Simulation summary

* restructured bare (0001) surface of β-Si3N4 following adsorption of 5.3 hydrogen atoms per square nanometer, 1.50 nm^2 surface supercell: HSE06//r2SCAN+rVV10 (remark: a rebuilt layer, which a real surface needn't reach) VBM of the upper half of the slab vs. vacuum -6.10 eV, vacuum-referenced CBM projected on the upper half of the slab -1.20 eV
* a rearranged form of hydroxylated tetragonal SrTiO3(001), SrO-ended, with OH that bridge two Sr and lattice OH, after replacing 1.7 OH per nm² by F, 1.21 nm² cell: HSE06//r2SCAN+rVV10 VBM of the upper half of the slab vs. vacuum -6.22 eV, vacuum-referenced CBM projected on the upper half of the slab -2.53 eV
* Ge(100)-p(2×2) + 3.1 S/nm², adsorbed on the bare buckled-dimer surface, 1.28 nm^2 surface supercell: HSE06//r2SCAN+rVV10 (remark: a rebuilt layer, which a real surface needn't reach; r2SCAN+rVV10 missed its lab check on level shifts) VBM of the upper half of the slab vs. vacuum -5.98 eV, vacuum-referenced CBM projected on the upper half of the slab -5.27 eV